Calculated properties

surface reaction CH3CH2C(O)CCHC_ads → CH3CHC(O)CCHC_ads + H_ads on single-crystal Mo(110) | harmonic transition-state theory on rev-vdW-DF2 (remark: this method missed its lab check on barriers) | log10 of the forward rate constant in s⁻¹ at 200 °C: 6.6 | log10 of the forward rate constant in s⁻¹ at 300 °C: 7.7 | log10 of the forward rate constant in s⁻¹ at 400 °C: 8.4 | log10(k_rev/s⁻¹) at 300 °C, per site at unit coverages: 5.5
SiC [P63mc], Al on Si's site at the C core of the basal 90° Shockley partial, 4H polytype, Burgers vector 1/3⟨1-100⟩, line along ⟨11-20⟩, glide plane (0001), core structure: glide set, with the double-period reconstruction, one defect per 12.3 Å of line | dielectric-dependent r²SCAN hybrid on r²SCAN geometries (remark: the same calculation in r2SCAN missed its lab check in Si) | defect–dislocation binding energy for q = -1, positive for attraction: 0.51 eV
the gas-phase dissociative ionization e⁻ + GeHFCl2 → GeHFCl⁺ + Cl + 2 e⁻ | CCSD(T)//ωB97X-D3(BJ) (remark: not checked against measurements) | thermochemical onset at 0 K: 12.56 eV
non-crystalline InGaZnO4, Zn atom (bonded to 4 O at 1.89 to 2.07 Å), quenched structure 3, no defects | HSE06 on r²SCAN geometries (remark: such values missed their lab check; a learned potential made the glass) | ⁶⁷Zn C_Q: -25.8 MHz
wurtzite GaN, defect pair of Li at the Ga position and an interstitial Li atom, charge -1, Cs symmetry, local vibrational mode: the 7th highest of 9 found about its light atoms, mostly of atoms other than the defect's Li and Li, in a phonon gap | DFT (r2SCAN) (remark: its lab check passed, but had no case like this; further local modes may be missing) | isotope shift of the harmonic wavenumber (⁶Li in place of ⁷Li at both of the defect's Li): 2.1 cm-1 | harmonic ¹⁴N → ¹⁵N isotope shift for an N atom 1.90 Å from the defect Li atom: -7.8 cm⁻¹
Rh(CH2CHCH2)2(CH2CCH2)* → Rh(CH2CHCH2)2* + CH2CCH2* step on Si-terminated RhSi(011), MnP prototype, with b < a < c | harmonic transition-state theory on optB88-vdW//rev-vdW-DF2 (remark: the same calculation in rev-vdW-DF2 missed its lab check on barriers) | log10 of the forward rate constant in s⁻¹ at 200 °C: 4.1 | log10 of the forward rate constant in s⁻¹ at 300 °C: 5.5 | log10 of the forward rate constant in s⁻¹ at 400 °C: 6.6 | log10(k_rev/s⁻¹) at 300 °C, per site at unit coverages: 1.1
α-cristobalite SiO2 (101) with silanol number αOH = 4.9 nm⁻² (single silanols), O atom (in a molecule with no bond to the surface; bonded to H and O; accepting an H bond from O, donating an H bond to O) of intact adsorbed H2O2, at a coverage of 0.61/nm² | PBEsol ΔSCF on r²SCAN+rVV10 geometries (remark: its lab check passed, but had no case like this; less sure, as electrons probably drifted into a level that the hole pulls down) | O 1s core ionization energy (relative to the vacuum level of the surface with no adsorbate, calibrated using one experimental peak): 540.35 eV | ΔEB(O 1s) relative to the substrate line: 2.41 eV
the reaction CH3CH2NHCH3* → CH3CHNHCH3* + H* on Ni/Si-terminated NiSi(111) | optB88-vdW//rev-vdW-DF2 (remark: not checked against measurements) | ΔEr (each adsorbed species calculated separately): -0.36 eV